formula	symmetry	system	functional	remark	result
non-crystalline SiO2 with 4.1 surface OH groups per square nanometer	-	reaction O-H* + EtI → O-C2H5* + HI (EtI = iodoethane), 1.45 nm² supercell	optB88-vdW//r2SCAN+rVV10	r2SCAN+rVV10 missed its lab check on barriers; one patch of a glass that a learned potential made; the slab has a lower form	ΔE‡ (from the adsorbed state) 1.98 eV; transition-state energy relative to the separated reactants 1.05 eV
the reaction NH3* + I* → NH2* + HI* on Al/Rh-terminated RhAl(110)	-	-	r2SCAN+rVV10//rev-vdW-DF2	the same calculation in rev-vdW-DF2 missed its lab check	transition-state energy relative to the separately adsorbed reactants 1.90 eV
melt-quenched amorphous InGaZnO4 (quench rate 3 K/ps)	-	In atom (with a share of the trapped electrons; neighbours O at 2.07, 2.10 and 2.36 Å; nearest metal In at 2.93 Å; 1.79 Å from the defect) at an O vacancy holding one H (charge -1; as H on metal; the missing O was bonded to 2 In and 1 Zn; nearest metals In at 1.8 Å, In at 1.8 Å, Zn at 2.0 Å, Ga at 3.0 Å and Ga at 3.4 Å)	r2SCAN meta-GGA	not checked against measurements; a learned potential made the glass; metals trap two of the electrons, and in HSE06 such forms are almost never as stable as charge +1; without the cell's charged background, about 0.2 eV higher per unit of positive charge; with the core hole its sign may differ	In 1s binding energy shift without final-state effects, relative to the In average in the defect-free film 0.11 eV; defect-induced initial-state shift in the In 1s binding energy of the same atom 0.17 eV
clean GaN(10-10) slab	-	Cl atom (in Cl3Hf; bonded to Hf) of the adsorbed product of the step HfCl4 → HfCl3* + Cl*, θ = 1.01 nm⁻²	r2SCAN on r2SCAN+rVV10 geometries	the product may have lower forms	Q_Bader of Cl (ground state) -0.58 e; final-state partial charge on Cl from Bader analysis, including the charge of the core hole 0.11 e; Bader electron gain ΔN of the adsorbate in response to core ionization (overestimates the transferred charge) 0.29
tetragonal polymorph of Hf0.5Zr0.5O2 (P42/nmc)	-	Hf16Zr16O64 SQS supercell, one configuration, matched to the polar phase's (111) plane at -2% biaxial strain, own lowest-energy orientation	r2SCAN+rVV10	the tetragonal cell is distorted, and is tetragonal only on average	average AIM (Bader) charge of Hf 2.73 e; average AIM (Bader) charge of Zr 2.69 e; average AIM (Bader) charge of O -1.35 e
Mg-doped polar orthorhombic Hf0.5Zr0.5O2 (Pca2₁) with Mg on 3.12% of cation sites and charge-compensating vacancies on 1.56% of O sites	-	at zero stress, single quasirandom Zr16Hf15MgO63 supercell without domain walls, tensor axes: 1 long axis, 3 along P (P = 0 in fluorite)	DFT (PBEsol)	not checked against measurements	e33 -1.27 C/m²; e31 -1.36 C/m²; e32 -1.52 C/m²; e15 -0.22 C/m²; e24 0.71 C/m²
Si(111) with one H bonded to every outermost Si atom	-	etch step (*Si)3SiF + HF(g) + NH3(g) → (*Si)2SiF2 + *SiH + NH3(g) (HF breaking the Si-Si back bond, with NH3 as the proton's relay), 1.15 nm² surface cell	r2SCAN+rVV10	this method missed its lab check on barriers; a higher saddle may lie on the way; the saddle covers only a later part of the step	ΔE‡ relative to the adsorbed state 1.42 eV; transition-state energy relative to the separated reactants 0.46 eV
(33-62) TB in TaN (WC structure)	-	-	LDA + Landauer transport	the same calculation in r2SCAN missed its lab check on pure metals' clean boundaries; sensitive to the cell, as the crystal has few channels; its magnetic state is unsure	specific resistance for spin-up electrons 82.4 fΩ m²; spin-down areal resistance 82.4 fΩ m²
amorphous Si3N4 with surface concentrations [F] = 4.3 nm⁻² and [NH] = 4.3 nm⁻²	-	etch step (*N)3SiF + HF(g) + NH3(g) → (*N)2SiF2 + *NH + NH3(g) (HF breaking the Si-N back bond, with NH3 as the proton's relay), Si center, neighbors before reaction F (1.58 Å), N (1.73 Å), N (1.77 Å) and N (1.80 Å), scission of the 1.80 Å bond, 1.16 nm² cell	r2SCAN+rVV10	its edge-sharing tetrahedra may be unusually reactive; one patch of a glass that a learned potential made; one site of one small amorphous model; the surface is metastable, as it has a lower form	highest occupied eigenvalue of the reacted slab, referenced to the vacuum level, with no gas-phase products present -6.28 eV; E_LUMO of the reacted slab (E_vac = 0, any gas product removed) -2.10 eV; change in outward dipole moment per cell after the reaction step and removal of any gaseous product, relative to the surface before the step -0.02 e Å
formation of SiF3(OH) and SiH3(CH2SiH3) from SiF3(CH(SiH3)2) and H2O in aqueous solution	-	1 M undissociated species in pure water, implicit solvent only	ωB97M-V/C-PCM//B3LYP-D4	checked against only a few measurements	Gibbs free energy of reaction at 25 °C -87.7 kJ mol⁻¹
polar orthorhombic (Pca21) HfO2 with Si on 6.25% of the cation sites	-	(001) film at 0% biaxial strain, one quasi-random Hf30Si2O64 cell, single domain, axis 1 the long one and 3 along the polarization as counted from fluorite	DFT-LDA	not checked against measurements	e33 -1.78 C/m²; e31 -1.96 C/m²; e32 -1.58 C/m²; e15 -0.39 C/m²; e24 0.91 C/m²
non-crystalline Ga-Zn oxide of metal composition Ga:Zn = 5:1	-	O atom (bonded to 4 Ga at 1.91 to 2.13 Å), no defects, quench #1	r2SCAN with semicore states	such values missed their lab check; a learned potential made the glass	C_Q(¹⁷O) 1.60 MHz
solid Ni(C12H28NP2STe)2 (C12H28NP2STe has SMILES CC(C)P(=S)(N=P([Te-])(C(C)C)C(C)C)C(C)C)	-	molecular solid, P-1, 1 f.u. per primitive cell	r2SCAN+rVV10//rev-vdW-DF2	the same calculation in rev-vdW-DF2 missed its lab check on differences between like compounds	ΔE_sub (static, no vibrations) 229.3 kJ mol⁻¹; subl. enthalpy (298 K) 226.5 kJ mol⁻¹
LiNi2Si	Fm-3m, no. 225	DFT-r2SCAN optimised crystal structure	r2SCAN + Boltzmann transport with a constant relaxation time	this method missed its lab check on Hall coefficients for a constant mean free path	ordinary low-field Hall coefficient R_H at 295 K (negative for electrons) 0.429 ×10⁻¹⁰ m³/C
amorphous TiO2 with 4.1 OH per nm²	-	reaction O-H* + RuCpEt(CO)2 → O-Ru(C5H5)(CO)2* + C2H6 (RuCpEt(CO)2 = dicarbonyl(cyclopentadienyl)(ethyl)ruthenium), 1.46 nm² cell, gas at 10 Pa	transition-state theory on ωB97M-V//r2SCAN+rVV10	not checked against measurements; one patch of a glass that a learned potential made	Arrhenius activation energy of the gaseous product's desorption step, 250 °C 0.24 eV; 250 °C desorption rate constant of the gaseous product, as log10(k/s⁻¹) 12.0
clean (111) surface of copper	-	reaction [C2H3O2]* + HfCp2Cl2 → Cl* + [C2H3O2]Hf(C5H5)2Cl* (HfCp2Cl2 = dichlorobis(cyclopentadienyl)hafnium) at a full inhibitor layer of acetic acid (bound by AcOH → C2H3O2* + ½ H2; 6.7 per nm²), A = 1.48 nm², P = 10 Pa	transition-state theory on rev-vdW-DF2//r2SCAN+rVV10	not checked against measurements; a higher saddle may lie on the way; a surface atom is drawn up, over an unknown barrier; an unconfirmed saddle; with estimated vibrations	Arrhenius parameter E_a for the rate constant from the adsorbed state at 250 °C 1.15 eV; log10 k_fwd (k_fwd in s⁻¹, adsorbed reactant) at 250 °C 1.5; base-10 logarithm of the reverse rate coefficient in s⁻¹ at 250 °C 11.7; log10 of the site-normalised forward rate (s⁻¹) at 250 °C, reverse step neglected -9.6
aqueous-phase deprotonation reaction [Mn(C3H4N2)(H2O)5]²⁺ → [Mn(C3H4N2)(OH)(H2O)4]⁺ + H⁺	-	ligand, in any protonation state: pyrazole	PBE0-D3(BJ)/SMD//B3LYP-D4 with no outer waters and a literature proton hydration energy	the same calculation in ωB97M-V/SMD missed its lab check; the method's mean absolute error on like measurements is 4.1 log units	negative base-10 logarithm of the acid dissociation constant at 25 °C 11.5
SiHN(CH3)2(ads) → N(CH3)2(ads) + SiH(ads) on Mo5Si3(110) with Si termination	-	-	harmonic transition-state theory on RPBE//rev-vdW-DF2	-	200 °C forward rate constant, log10(k/s⁻¹) 0.1; 300 °C forward rate constant, log10(k/s⁻¹) 2.2; 400 °C forward rate constant, log10(k/s⁻¹) 3.7; log10 k_b (s⁻¹ per site, unit coverages) at 300 °C 3.5
amorphous In-Ga-Zn oxide (In:Ga:Zn = 1:3:2)	-	O atom (neighbours Ga at 1.85 Å (which has 4 O), Ga at 1.87 Å (4 O), Zn at 2.02 Å (4 O)), defect-free, quenched sample 1, rearranged to a lower form, 1 eV broadening, energy scale calibrated to ZnO's measured peak	LAK with a full core hole on r2SCAN geometries	such values missed their lab check; a learned potential made the glass	photon energy at which the O K-edge absorption cross section first reaches 0.25 Mb 532.68 eV; O K-edge XAS intensity-weighted average energy (IWAE, 528–548 eV) 538.38 eV; photon energy of the 1st of 2 absorption maxima at the oxygen K edge 535.2 eV; O K-edge absorption peak energy (2nd of 2 peaks) 543.9 eV
hcp Pb	P63/mmc	r2SCAN structure	DFT (PBEsol)	-	Sharvin conductance per unit area through the (0001) plane 0.892 ×10¹⁵ S/m²; Sharvin conductance per unit area through the (10-10) plane 0.833 ×10¹⁵ S/m²; Sharvin conductance per unit area through the (11-20) plane 0.806 ×10¹⁵ S/m²; Sharvin conductance per unit area through the (10-11) plane 0.882 ×10¹⁵ S/m²
Si2Cl6/CoSi2(111) (Si-terminated)	-	-	detailed balance with unit sticking on r2SCAN+rVV10//rev-vdW-DF2	the same calculation in rev-vdW-DF2 missed its lab check on binding energies	log10 of the thermal desorption rate constant k_des in s⁻¹ at 200 °C 12.3; log10 of the thermal desorption rate constant k_des in s⁻¹ at 300 °C 13.0; log10 of the thermal desorption rate constant k_des in s⁻¹ at 400 °C 13.5
a free-standing (011) film of 4 cation layers cut from polar orthorhombic (Pca21) HfO2	-	polar axis c, with 1 × (F⁻ added on the positive face and O replaced by F on the negative face) per 37 Å² cell	r2SCAN+rVV10	the same calculation in HSE06 missed its lab check; the k-mesh can miss a band edge	E_vac − E_VBM(bulk) at the positive polar surface 8.64 eV; IE from the bulk valence band edge (P⁻ face) 6.75 eV
CdTe (cadmium(II) telluride)	F-43m, no. 216	APB on (110), after in-plane rigid-body translation from the ideal structure, hole concentration 2×10²⁰ cm⁻³	HSE06 on r2SCAN geometries	not checked against measurements; the cell has little or no gap	fault energy per unit area 943 mJ/m²
charge-compensated Gd-doped tetragonal Hf0.5Zr0.5O2 (P42/nmc) with Gd on 12.5% of cation sites and vacancies on 3.12% of O sites	-	zero stress, one Hf14Zr14Gd4O62 special quasirandom structure (SQS)	r2SCAN meta-GGA	not checked against measurements; the tetragonal cell is distorted, and is tetragonal only on average; nearer to cubic than to tetragonal; 4f levels left out	computed band gap (counting any defect levels) 4.5 eV